Relaxed structures from a DFT study of a C vacancy near the interface of nitrided SiO2 on the polar faces of 4H-SiC

They can include metastable forms and reference structures, such as a clean host or a free molecule. Learned potentials proposed many of the starting structures, and made any amorphous part.

A periodic cell (C82H3N13O62Si122, charge +1, net moment 1 μB), relaxed in r2SCAN:
282
Lattice="11.0972 0 0 -0.4268 11.089 0 -0.4669 -0.38 26.8402" pbc="T T T"
C 7.986 0.704 0.551
C 6.365 6.49 0.64
C 3.252 7.267 0.565
C 2.028 2.06 0.711
C 0.201 7.953 0.68
C 10.13 2.945 0.799
N 5.411 9.569 0.815
N 5.006 1.371 0.933
C 1.216 5.063 0.869
N 8.377 8.794 0.885
N 2.457 10.251 0.937
N 10.547 10.975 0.901
N 7.091 3.611 0.983
N 4.193 4.282 0.966
N 9.244 5.832 1.015
Si 5.019 7.827 0.979
Si 7.107 10.007 1.239
Si 9.73 1.141 1.306
Si 2.011 8.546 1.293
Si 10.052 9.295 1.292
Si 4.14 10.75 1.345
Si 1.58 0.328 1.353
Si 6.682 1.905 1.353
Si 3.756 2.585 1.353
Si 0.766 3.336 1.421
Si 8.777 4.139 1.43
Si 5.838 4.791 1.403
Si 2.956 5.525 1.393
Si 8.035 7.084 1.371
Si -0.161 6.255 1.461
C 1.588 0.377 3.247
C 9.682 1.133 3.214
C 6.71 1.871 3.247
C 2.04 8.479 3.211
C 10.135 9.238 3.209
C 7.103 10.018 3.184
C 4.169 10.701 3.244
C 3.722 2.592 3.255
C 0.755 3.344 3.291
C 8.831 4.095 3.3
C 5.854 4.883 3.284
C 2.907 5.604 3.277
C -0.126 6.295 3.315
C 7.932 7.067 3.262
Si 6.281 0.154 3.892
Si 3.291 0.864 3.897
Si 0.306 1.608 3.888
Si 8.411 2.36 3.896
Si 5.423 3.107 3.901
Si 2.465 3.834 3.913
Si 10.549 4.566 3.925
Si 7.56 5.335 3.926
Si 1.588 6.791 3.911
Si 9.681 7.548 3.906
Si 6.714 8.316 3.935
Si 3.713 9.015 3.933
Si 0.74 9.742 3.874
Si 8.845 10.486 3.853
Si 4.581 6.063 3.964
C 6.28 0.146 5.788
C 3.298 0.878 5.786
C 0.307 1.611 5.777
C 8.417 2.357 5.786
C 5.437 3.107 5.787
C 2.454 3.845 5.793
C 10.552 4.574 5.802
C 7.56 5.332 5.804
C 4.583 6.072 5.819
C 1.589 6.797 5.798
C 9.685 7.541 5.79
C 6.701 8.291 5.805
C 3.711 9.013 5.807
C 0.733 9.737 5.77
C 8.838 10.485 5.755
Si 1.586 0.374 6.404
Si 9.696 1.117 6.4
Si 6.714 1.871 6.425
Si 3.733 2.61 6.417
Si 0.739 3.34 6.412
Si 8.839 4.088 6.415
Si 5.865 4.826 6.44
Si 2.867 5.568 6.432
Si -0.129 6.306 6.417
Si 7.989 7.046 6.44
Si 2 8.514 6.442
Si 10.119 9.262 6.416
Si 7.135 10.019 6.429
Si 4.149 10.747 6.435
Si 4.997 7.793 6.457
C 1.589 0.37 8.28
C 9.694 1.11 8.276
C 6.71 1.871 8.31
C 3.737 2.61 8.291
C 0.741 3.343 8.289
C 8.832 4.095 8.283
C 5.853 4.829 8.319
C 2.88 5.57 8.302
C -0.131 6.315 8.29
C 7.985 7.05 8.322
C 4.996 7.785 8.329
C 2.008 8.516 8.33
C 10.123 9.266 8.306
C 7.131 10.004 8.312
C 4.144 10.735 8.321
Si -0.112 -0.099 8.943
Si 7.992 0.639 8.947
Si 2.038 2.085 8.896
Si 10.098 2.844 8.876
Si 7.137 3.599 8.949
Si 1.164 5.1 8.901
Si 9.273 5.809 8.946
Si 5.002 1.376 8.952
Si 4.147 4.332 8.96
Si 6.277 6.552 8.964
Si 3.288 7.285 8.975
Si 0.293 8.027 8.964
Si 8.418 8.78 8.953
Si 5.425 9.505 8.966
Si 2.432 10.243 8.967
C 10.09 2.842 10.722
C -0.105 -0.091 10.845
C 7.992 0.641 10.839
C 4.996 1.374 10.842
C 2.048 2.075 10.754
C 7.142 3.604 10.839
C 1.168 5.113 10.759
C 9.276 5.807 10.843
C 8.419 8.786 10.841
C 4.15 4.335 10.863
C 6.279 6.551 10.851
C 3.283 7.277 10.874
C 0.282 8.024 10.868
C 5.418 9.492 10.858
C 2.427 10.236 10.873
Si 0.736 3.34 11.166
Si 1.593 0.402 11.516
Si 9.714 1.151 11.451
Si 6.704 1.88 11.457
Si 3.707 2.607 11.476
Si 8.87 4.07 11.454
Si 5.868 4.827 11.494
Si 2.848 5.546 11.504
Si -0.117 6.282 11.504
Si 7.994 7.054 11.453
Si 4.989 7.758 11.511
Si 1.987 8.503 11.502
Si 10.122 9.288 11.491
Si 7.125 10.007 11.471
Si 4.144 10.734 11.478
C 0.738 3.335 12.889
C 9.73 1.177 13.347
C 6.688 1.89 13.322
C 8.002 7.064 13.313
C 3.692 2.617 13.382
C 8.905 4.056 13.37
C 5.907 4.837 13.404
C 2.828 5.509 13.437
C 4.972 7.729 13.428
C 1.971 8.494 13.382
C 10.117 9.319 13.397
C 7.115 10.015 13.354
C 4.141 10.719 13.364
C 1.595 0.423 13.503
C -0.124 6.26 13.453
Si 0.362 1.845 13.915
Si 8.41 2.365 13.943
Si 2.217 3.742 13.905
Si -0.37 4.39 13.919
Si 7.664 5.337 13.939
Si 3.687 8.991 13.945
Si 6.26 0.166 13.962
Si 3.337 0.894 14.021
Si 5.426 3.133 14.005
Si 9.68 7.59 13.972
Si 6.703 8.27 13.988
Si 8.809 10.56 13.961
Si 4.554 5.968 14.07
Si 1.572 6.741 14.094
Si 0.722 9.751 14.087
C 0.74 3.306 15.211
H 6.714 8.264 15.469
O 3.641 0.973 15.644
O 8.393 2.197 15.581
O 7.95 5.461 15.552
O 3.491 8.954 15.567
O 8.56 10.745 15.596
N 6.307 0.413 15.704
O 4.548 5.682 15.708
N 9.505 7.785 15.681
N 5.379 3.107 15.763
N 0.739 9.437 15.833
N 1.64 6.806 15.868
Si 7.928 0.759 16.212
Si 5.061 1.467 16.307
H 0.726 3.28 16.3
Si 2.139 8.447 16.311
Si 8.988 6.329 16.445
Si 5.011 4.498 16.745
O 10.361 5.452 16.698
Si -0.62 8.783 16.713
Si 0.617 6.26 17.178
O 6.125 5.176 17.719
O 0.037 7.687 17.731
O 7.921 0.87 17.791
O 3.916 3.93 17.842
O 8.227 6.777 17.768
O 2.6 8.428 17.837
O 9.755 9.69 17.841
O 4.91 1.515 17.922
Si 6.874 6.352 18.531
O 1.171 5.651 18.596
O 5.957 7.678 18.7
O 0.285 0.646 18.837
Si 3.999 2.587 18.762
O 2.519 1.987 18.983
Si 10.01 10.469 19.23
Si 7.623 0.383 19.294
O 6.027 10.341 19.34
Si 2.473 8.85 19.377
O 2.078 10.417 19.398
Si 1.724 0.737 19.583
O 9.005 -0.245 19.809
Si 5.537 8.836 19.754
O 7.429 5.804 19.94
Si 0.683 6.366 20.009
O 3.95 8.77 20.017
O 10.142 6.208 20.086
O 1.436 7.823 20.102
O 7.412 1.73 20.159
O 4.642 2.801 20.221
O -0.378 9.798 20.566
Si 8.81 5.519 20.735
O 8.925 3.893 20.871
O 1.411 0.86 21.185
O 6.236 8.446 21.155
Si 7.924 2.708 21.355
O 1.173 5.618 21.369
Si 5.133 2.593 21.74
Si 0.207 10.662 21.831
O 6.548 3.364 21.934
O 5.433 1.046 22.155
O 8.6 6.157 22.198
O 7.576 10.451 22.171
O 8.672 1.846 22.513
Si 6.612 9.211 22.509
O 3.972 3.083 22.74
O 10.526 0.023 22.787
O 1.263 9.892 22.797
Si 8.976 0.332 23.006
Si 1.305 5.767 22.964
O 5.311 9.787 23.276
O 2.403 6.896 23.357
Si 5.278 0.22 23.536
O 1.829 4.362 23.54
Si 7.736 6.621 23.455
O 7.371 8.182 23.457
O 6.367 5.752 23.577
O -0.06 6.149 23.739
O 3.72 0.205 23.89
Si 3.178 3.638 24.017
Si 2.034 10.336 24.154
O 8.63 0.019 24.58
Si 2.963 7.482 24.743
O 6.136 0.863 24.78
O 4.21 4.649 24.753
Si 5.314 5.821 24.786
O 8.628 6.491 24.779
O 4.569 7.272 24.817
O 2.563 9.021 24.914
O 1.508 0.108 25.136
O 2.642 2.523 25.064
Si 10.129 6.05 25.075
O -0.062 2.14 25.209
O 8.261 2.378 25.359
Si 7.598 0.871 25.504
O 10.006 4.468 25.464
Si 1.42 1.637 25.668
Si 9.735 2.912 25.812
O 2.374 6.644 26.02
O 6.224 5.745 26.124
O -0.338 7.163 26.117
H 0.791 4.691 26.619

A periodic cell (C82H3N13O62Si122, charge +2), relaxed in r2SCAN:
282
Lattice="11.0972 0 0 -0.4268 11.089 0 -0.4669 -0.38 26.8402" pbc="T T T"
Si 5.048 7.867 0.333
C 7.98 0.698 0.543
C 6.373 6.48 0.623
C 3.235 7.271 0.581
C 2.023 2.057 0.706
C 0.19 7.952 0.682
C 10.127 2.946 0.789
N 5.401 9.515 0.778
N 5 1.353 0.924
C 1.214 5.062 0.868
N 8.376 8.787 0.873
N 2.448 10.243 0.927
N 10.542 10.972 0.894
N 7.081 3.607 0.981
N 4.189 4.279 0.956
N 9.238 5.827 1.006
Si 7.113 9.997 1.236
Si 9.726 1.139 1.303
Si 1.994 8.551 1.31
Si 10.05 9.296 1.298
Si 4.122 10.737 1.341
Si 1.57 0.328 1.352
Si 6.676 1.896 1.352
Si 3.751 2.574 1.351
Si 0.76 3.333 1.423
Si 8.773 4.133 1.429
Si 5.829 4.779 1.413
Si 2.951 5.511 1.405
Si 8.043 7.083 1.373
Si -0.167 6.251 1.461
C 1.583 0.373 3.24
C 9.676 1.131 3.207
C 6.705 1.864 3.24
C 3.717 2.587 3.247
C 2.025 8.477 3.212
C 10.125 9.237 3.206
C 7.093 10.014 3.168
C 4.167 10.69 3.229
C 0.749 3.338 3.288
C 8.826 4.091 3.294
C 5.848 4.877 3.281
C 2.901 5.596 3.276
C -0.132 6.291 3.311
C 7.93 7.061 3.252
Si 6.275 0.151 3.888
Si 3.286 0.86 3.892
Si 0.3 1.605 3.888
Si 8.406 2.356 3.895
Si 5.419 3.097 3.901
Si 2.457 3.825 3.914
Si 10.543 4.561 3.926
Si 7.557 5.328 3.926
Si 1.579 6.785 3.914
Si 9.68 7.545 3.908
Si 6.723 8.313 3.926
Si 3.693 9.017 3.931
Si 0.728 9.742 3.878
Si 8.839 10.487 3.851
Si 4.57 6.041 3.977
C 8.83 10.481 5.747
C 6.274 0.142 5.779
C 3.295 0.872 5.778
C 0.302 1.606 5.772
C 8.412 2.353 5.78
C 5.433 3.103 5.782
C 2.449 3.84 5.789
C 10.547 4.57 5.798
C 7.555 5.327 5.798
C 4.578 6.069 5.819
C 1.584 6.792 5.795
C 9.678 7.537 5.785
C 6.691 8.286 5.789
C 3.709 9.005 5.796
C 0.728 9.733 5.767
Si 1.582 0.371 6.405
Si 9.69 1.114 6.4
Si 6.709 1.867 6.424
Si 3.728 2.605 6.417
Si 0.734 3.335 6.413
Si 8.835 4.084 6.416
Si 5.862 4.821 6.443
Si 2.86 5.563 6.436
Si -0.135 6.302 6.418
Si 7.983 7.042 6.438
Si 1.994 8.509 6.442
Si 10.113 9.259 6.417
Si 7.128 10.015 6.426
Si 4.145 10.743 6.433
Si 4.992 7.789 6.458
C 1.586 0.368 8.277
C 9.69 1.107 8.272
C 6.706 1.867 8.305
C 3.733 2.607 8.287
C 0.737 3.34 8.285
C 8.827 4.093 8.28
C 5.849 4.825 8.316
C 2.876 5.566 8.3
C -0.135 6.313 8.287
C 7.98 7.048 8.316
C 4.992 7.782 8.324
C 2.005 8.514 8.325
C 10.118 9.264 8.302
C 7.126 10 8.305
C 4.14 10.732 8.315
Si -0.116 -0.101 8.943
Si 7.988 0.636 8.946
Si 2.034 2.083 8.896
Si 10.095 2.841 8.875
Si 7.134 3.595 8.95
Si 1.16 5.098 8.902
Si 9.269 5.807 8.946
Si 4.998 1.373 8.951
Si 4.143 4.329 8.961
Si 6.274 6.549 8.963
Si 3.284 7.282 8.975
Si 0.289 8.025 8.964
Si 8.413 8.777 8.952
Si 5.421 9.503 8.965
Si 2.429 10.241 8.967
C 10.088 2.841 10.72
C -0.108 -0.092 10.842
C 7.989 0.639 10.836
C 4.994 1.372 10.838
C 2.046 2.074 10.751
C 7.14 3.602 10.836
C 1.165 5.111 10.756
C 9.273 5.806 10.84
C 6.276 6.55 10.848
C 8.416 8.785 10.838
C 4.148 4.333 10.861
C 3.28 7.275 10.871
C 0.28 8.023 10.865
C 5.416 9.491 10.855
C 2.425 10.235 10.87
Si 0.733 3.339 11.165
Si 1.591 0.401 11.515
Si 9.711 1.149 11.45
Si 6.701 1.878 11.457
Si 3.705 2.605 11.476
Si 8.868 4.069 11.453
Si 5.866 4.826 11.495
Si 2.845 5.545 11.504
Si -0.12 6.281 11.504
Si 7.992 7.053 11.453
Si 4.987 7.757 11.51
Si 1.985 8.502 11.501
Si 10.12 9.287 11.49
Si 7.122 10.006 11.471
Si 4.141 10.733 11.477
C 0.736 3.334 12.888
C 9.728 1.177 13.345
C 6.686 1.89 13.321
C 8.001 7.065 13.312
C 3.69 2.617 13.381
C 8.904 4.057 13.367
C 5.906 4.837 13.404
C 2.826 5.509 13.435
C 4.971 7.729 13.425
C 1.971 8.493 13.38
C 10.115 9.32 13.395
C 7.113 10.015 13.354
C 4.14 10.72 13.362
C 1.594 0.423 13.5
C -0.125 6.26 13.452
Si 0.36 1.845 13.914
Si 8.409 2.365 13.941
Si 2.215 3.742 13.905
Si -0.371 4.389 13.917
Si 7.665 5.337 13.939
Si 3.688 8.991 13.941
Si 6.259 0.166 13.964
Si 3.336 0.894 14.021
Si 5.424 3.133 14.005
Si 9.68 7.591 13.97
Si 6.702 8.27 13.987
Si 8.807 10.561 13.962
Si 4.552 5.969 14.068
Si 1.571 6.742 14.094
Si 0.722 9.752 14.084
C 0.738 3.306 15.209
H 6.713 8.262 15.468
O 3.64 0.973 15.645
O 8.392 2.201 15.579
O 7.957 5.461 15.552
O 3.496 8.955 15.564
O 8.558 10.748 15.596
N 6.306 0.417 15.707
O 4.546 5.686 15.706
N 9.512 7.786 15.68
N 5.374 3.109 15.765
N 0.744 9.44 15.831
N 1.643 6.81 15.871
Si 7.928 0.765 16.212
Si 5.059 1.469 16.309
H 0.722 3.28 16.298
Si 2.144 8.452 16.308
Si 8.995 6.329 16.442
Si 5.011 4.503 16.743
O 10.368 5.454 16.707
Si -0.614 8.787 16.71
Si 0.621 6.267 17.18
O 6.127 5.188 17.713
O 0.04 7.695 17.737
O 7.924 0.886 17.794
O 8.238 6.782 17.767
O 2.608 8.44 17.835
O 9.765 9.704 17.835
O 4.907 1.518 17.927
O 3.925 3.94 17.853
Si 6.879 6.362 18.519
O 1.173 5.667 18.608
O 5.971 7.693 18.701
Si 4.011 2.598 18.77
O 0.301 0.656 18.853
O 2.53 2.01 19.024
Si 10.021 10.477 19.224
Si 7.637 0.397 19.295
Si 2.491 8.868 19.371
O 2.101 10.435 19.404
O 6.039 10.357 19.351
Si 1.739 0.748 19.598
O 9.019 -0.233 19.811
Si 5.551 8.85 19.751
O 7.433 5.815 19.932
Si 0.695 6.4 20.009
O 3.965 8.779 20.023
O 10.156 6.236 20.126
O 1.451 7.851 20.107
O 7.426 1.738 20.177
O 4.67 2.813 20.229
O -0.373 9.791 20.561
Si 8.811 5.532 20.723
O 8.94 3.91 20.861
O 1.424 0.846 21.206
O 6.254 8.466 21.161
Si 7.952 2.722 21.358
O 1.214 5.671 21.38
Si 5.161 2.59 21.741
Si 0.21 10.645 21.827
O 6.574 3.36 21.968
O 5.429 1.037 22.16
O 8.555 6.138 22.2
O 7.546 10.534 22.16
O 8.73 1.884 22.519
Si 6.639 9.257 22.493
O 10.53 -0.004 22.792
O 4.013 3.094 22.761
O 1.261 9.864 22.805
Si 8.993 0.362 23.003
Si 1.34 5.768 22.967
O 5.33 9.769 23.305
Si 7.732 6.691 23.437
O 2.541 6.823 23.413
O 7.469 8.268 23.436
Si 5.288 0.211 23.54
O 1.819 4.341 23.523
O 6.25 5.976 23.575
O 0.003 6.209 23.767
O 3.731 0.177 23.903
Si 3.169 3.624 24.004
Si 2.026 10.337 24.149
O 8.639 0.039 24.576
O 4.161 4.703 24.747
O 6.136 0.868 24.781
O 8.611 6.466 24.755
Si 2.856 7.46 24.834
Si 5.333 5.771 24.852
O 2.557 9.009 24.93
O 1.508 0.108 25.133
O 2.649 2.519 25.063
Si 10.127 6.063 25.067
O -0.06 2.146 25.2
O 4.513 7.246 25.345
O 8.256 2.394 25.356
O 10.022 4.478 25.441
Si 7.602 0.881 25.5
Si 1.416 1.638 25.667
Si 9.736 2.921 25.803
O 6.292 5.623 26.133
O 2.224 6.619 26.065
O -0.39 7.194 26.116
H 0.784 4.683 26.618

A periodic cell (C82H3N13O62Si122, charge +3, net moment 1 μB), relaxed in r2SCAN:
282
Lattice="11.0972 0 0 -0.4268 11.089 0 -0.4669 -0.38 26.8402" pbc="T T T"
Si 5.044 7.864 0.324
C 7.975 0.695 0.541
C 6.369 6.477 0.618
C 3.231 7.268 0.576
C 2.018 2.053 0.703
C 0.186 7.949 0.677
C 10.123 2.942 0.785
N 5.397 9.511 0.775
N 4.996 1.35 0.922
C 1.209 5.059 0.865
N 8.371 8.784 0.87
N 2.443 10.24 0.925
N 10.537 10.969 0.892
N 7.077 3.604 0.979
N 4.185 4.275 0.953
N 9.234 5.824 1.004
Si 7.108 9.994 1.227
Si 1.565 0.325 1.344
Si 9.721 1.137 1.295
Si 6.672 1.893 1.344
Si 3.746 2.571 1.342
Si 1.99 8.547 1.302
Si 10.046 9.293 1.289
Si 4.119 10.734 1.332
Si 0.756 3.329 1.415
Si 8.769 4.129 1.421
Si 5.824 4.776 1.404
Si 2.947 5.508 1.397
Si 8.039 7.08 1.364
Si -0.171 6.248 1.454
C 1.578 0.37 3.237
C 9.672 1.128 3.203
C 6.7 1.862 3.237
C 3.713 2.583 3.244
C 7.926 7.058 3.248
C 2.021 8.474 3.208
C 10.121 9.234 3.202
C 7.088 10.01 3.164
C 4.163 10.688 3.225
C 0.745 3.335 3.284
C 8.822 4.088 3.29
C 5.844 4.875 3.277
C 2.897 5.593 3.272
C -0.136 6.288 3.307
Si 8.834 10.483 3.841
Si 6.27 0.148 3.88
Si 3.281 0.857 3.883
Si 0.295 1.601 3.879
Si 8.401 2.353 3.886
Si 5.414 3.095 3.893
Si 2.453 3.822 3.905
Si 10.539 4.558 3.917
Si 7.553 5.325 3.917
Si 1.575 6.782 3.905
Si 9.675 7.541 3.898
Si 6.719 8.31 3.917
Si 3.688 9.014 3.923
Si 0.724 9.739 3.869
Si 4.566 6.039 3.968
C 8.826 10.477 5.744
C 6.27 0.139 5.776
C 3.29 0.869 5.775
C 0.297 1.603 5.769
C 8.408 2.35 5.777
C 5.428 3.1 5.778
C 2.445 3.837 5.785
C 10.543 4.566 5.794
C 7.551 5.324 5.795
C 4.574 6.066 5.815
C 1.58 6.789 5.791
C 9.675 7.534 5.781
C 6.687 8.283 5.786
C 3.704 9.003 5.793
C 0.724 9.73 5.764
Si 1.577 0.368 6.394
Si 9.686 1.11 6.389
Si 6.705 1.864 6.414
Si 3.724 2.602 6.406
Si 0.73 3.332 6.402
Si 8.831 4.08 6.405
Si 5.858 4.818 6.432
Si 2.856 5.561 6.425
Si -0.139 6.299 6.408
Si 7.979 7.039 6.427
Si 4.988 7.786 6.447
Si 1.99 8.506 6.432
Si 10.109 9.256 6.406
Si 7.124 10.012 6.415
Si 4.141 10.74 6.423
C 1.581 0.365 8.274
C 9.686 1.104 8.268
C 6.701 1.865 8.302
C 3.729 2.604 8.285
C 0.733 3.337 8.283
C 8.823 4.09 8.276
C 5.845 4.823 8.312
C 2.873 5.563 8.296
C -0.139 6.31 8.283
C 7.976 7.045 8.312
C 4.988 7.779 8.321
C 2 8.511 8.322
C 10.114 9.26 8.298
C 7.122 9.997 8.301
C 4.136 10.729 8.311
Si -0.12 -0.106 8.935
Si 7.984 0.631 8.938
Si 4.995 1.368 8.943
Si 2.031 2.079 8.889
Si 10.091 2.836 8.866
Si 7.131 3.592 8.941
Si 1.158 5.095 8.893
Si 9.266 5.803 8.938
Si 8.41 8.773 8.944
Si 4.142 4.326 8.953
Si 6.271 6.545 8.955
Si 3.282 7.279 8.967
Si 0.285 8.021 8.956
Si 5.418 9.498 8.957
Si 2.426 10.236 8.959
C 10.08 2.839 10.715
C -0.113 -0.094 10.839
C 7.983 0.637 10.832
C 4.988 1.371 10.835
C 2.043 2.07 10.752
C 7.135 3.601 10.832
C 1.16 5.112 10.752
C 9.268 5.805 10.836
C 6.271 6.549 10.845
C 8.41 8.784 10.835
C 4.143 4.332 10.858
C 3.275 7.274 10.867
C 0.273 8.021 10.861
C 5.409 9.489 10.852
C 2.419 10.234 10.866
Si 0.72 3.345 11.161
Si 9.702 1.151 11.449
Si 1.581 0.401 11.518
Si 6.693 1.881 11.456
Si 3.697 2.608 11.478
Si 8.859 4.072 11.451
Si 5.859 4.828 11.495
Si 2.836 5.546 11.504
Si -0.129 6.283 11.503
Si 7.984 7.055 11.451
Si 4.979 7.758 11.51
Si 1.975 8.502 11.501
Si 10.111 9.288 11.49
Si 7.113 10.007 11.471
Si 4.132 10.735 11.477
C 0.739 3.322 12.884
C 9.724 1.172 13.343
C 6.683 1.887 13.319
C 7.999 7.062 13.31
C 3.689 2.615 13.379
C 8.905 4.05 13.364
C 5.906 4.834 13.402
C 2.824 5.505 13.434
C -0.126 6.252 13.45
C 4.968 7.725 13.424
C 1.968 8.488 13.377
C 10.112 9.317 13.393
C 7.108 10.011 13.353
C 4.136 10.717 13.361
C 1.591 0.417 13.498
Si 0.352 1.843 13.921
Si 8.402 2.365 13.949
Si 2.207 3.743 13.914
Si -0.376 4.389 13.928
Si 7.662 5.338 13.944
Si 3.68 8.991 13.947
Si 6.252 0.167 13.973
Si 3.329 0.894 14.03
Si 5.419 3.135 14.017
Si 9.673 7.592 13.977
Si 6.696 8.268 13.994
Si 8.799 10.559 13.969
Si 4.546 5.968 14.077
Si 1.564 6.742 14.106
Si 0.714 9.748 14.094
C 0.729 3.305 15.211
H 6.707 8.26 15.473
O 3.635 0.974 15.647
O 8.389 2.198 15.582
O 7.959 5.457 15.55
O 3.488 8.954 15.565
O 8.551 10.748 15.597
N 6.3 0.418 15.708
O 4.538 5.68 15.707
N 9.505 7.786 15.681
N 5.371 3.109 15.768
N 0.739 9.435 15.831
N 1.641 6.808 15.872
Si 7.922 0.763 16.225
Si 5.054 1.47 16.321
H 0.711 3.28 16.3
Si 2.14 8.451 16.32
Si 8.993 6.327 16.449
O 10.369 5.452 16.694
Si -0.622 8.787 16.718
Si 5.008 4.503 16.756
Si 0.618 6.263 17.189
O 6.127 5.192 17.709
O 0.036 7.692 17.733
O 7.914 0.885 17.8
O 8.234 6.782 17.767
O 2.606 8.437 17.841
O 9.758 9.705 17.834
O 4.903 1.519 17.932
O 3.92 3.936 17.855
Si 6.876 6.364 18.529
O 1.171 5.662 18.608
O 5.968 7.693 18.702
O 0.3 0.65 18.849
Si 4.005 2.597 18.783
O 2.526 2.005 19.024
Si 10.018 10.476 19.229
Si 7.63 0.395 19.308
Si 2.488 8.865 19.382
O 2.099 10.431 19.404
O 6.033 10.355 19.352
Si 1.735 0.743 19.603
O 9.014 -0.235 19.81
Si 5.549 8.848 19.759
O 7.433 5.81 19.933
Si 0.693 6.391 20.018
O 3.962 8.772 20.027
O 10.154 6.228 20.122
O 1.445 7.843 20.105
O 7.422 1.739 20.181
O 4.668 2.817 20.233
O -0.374 9.786 20.559
Si 8.81 5.527 20.73
O 8.938 3.906 20.866
O 1.418 0.841 21.208
O 6.256 8.462 21.163
Si 7.95 2.72 21.367
O 1.214 5.66 21.382
Si 5.159 2.59 21.747
Si 0.206 10.639 21.83
O 6.572 3.36 21.974
O 5.424 1.036 22.159
O 8.554 6.141 22.201
O 7.54 10.534 22.159
O 8.728 1.881 22.523
Si 6.636 9.255 22.497
O 10.525 -0.013 22.792
O 4.008 3.093 22.763
O 1.259 9.856 22.804
Si 8.989 0.358 23.005
Si 1.337 5.762 22.97
O 5.324 9.766 23.304
Si 7.729 6.69 23.438
O 2.538 6.818 23.41
O 7.466 8.268 23.441
Si 5.281 0.208 23.538
O 1.813 4.336 23.531
O 6.247 5.974 23.572
O -0.002 6.207 23.764
O 3.724 0.175 23.902
Si 3.165 3.621 24.008
Si 2.022 10.332 24.149
O 8.635 0.034 24.577
O 6.13 0.865 24.78
O 4.158 4.699 24.75
Si 5.331 5.766 24.848
O 8.606 6.462 24.756
Si 2.852 7.456 24.83
O 2.555 9.006 24.931
O 1.503 0.101 25.133
O 2.647 2.515 25.067
Si 10.123 6.06 25.062
O -0.065 2.141 25.197
O 4.51 7.243 25.344
O 8.249 2.392 25.355
O 10.02 4.475 25.441
Si 7.596 0.879 25.494
Si 1.411 1.632 25.662
Si 9.732 2.918 25.796
O 6.289 5.619 26.13
O 2.219 6.615 26.062
O -0.394 7.189 26.114
H 0.779 4.681 26.615
